According to r²SCAN on HSE06 geometries, a substitutional Ag dopant in diamond-cubic Ge in Fd-3m (at the measured lattice, charge -2, spin 1/2, about Cs symmetry, nucleus: Ge with 4 Ge at 2.45 to 2.46 Å, 4.01 Å from the atom with the most spin, mean of 2 alike) (remark: probably depends on the cell's size; sensitive to the k-mesh; the isotropic part lacks core polarization) has a ⁷³Ge isotropic HF parameter a of -10.9 MHz and a ⁷³Ge anisotropic hf coupling A<sub>aniso</sub> (A∥ = A<sub>iso</sub> + 2A_aniso) of -2.00 MHz.